Computed values

Na₃EuI₆ in C2 | r2SCAN+rVV10 | calculated lowest direct bandgap: 0.12 eV | calculated E_g (with SOC): 0.00 eV
HoAuSn in F-43m | GW (G0W0 from HSE06) (remark: 4f levels left out) | calculated lowest direct bandgap: 1.42 eV | Z factor at the valence band edge: 0.79 | CBM quasiparticle weight Z: 0.79
Zn₂Ga₂O₅ in R3m | HSE06 | calculated lowest direct bandgap: 3.01 eV | calculated E_g (with SOC): 2.99 eV
Tl₃(CO₃)F in P6₃/m | HSE06 | calculated lowest direct bandgap: 4.00 eV | calculated E_g (with SOC): 3.43 eV | calculated direct band gap with SOC: 3.86 eV